Calculated properties

Task: estimate the r²SCAN result for Ba2IrGa (space group Amm2).
Answer: energy of formation -0.40 eV/atom

Task: estimate the PBEsol result for Sr₉In₅ (space group P4/mmm).
Answer: energy of formation -0.34 eV/atom

Q: What does r²SCAN give for Li₂HgSiO₄ (space group Pnma)?
A: The energy of formation is -2.14 eV/atom.

Task: estimate the r²SCAN result for potassium thiocyanate (space group Pmn2₁).
Answer: energy of formation -0.51 eV/atom
Experiment gives KSCN (Pbcm) a formation enthalpy of -47 kcal/mol, or -0.51 eV/atom (298 K).